First-principles data

Q: What does r2SCAN give for cubic BaIrAs (P213)?
A: The B0 is 87 GPa.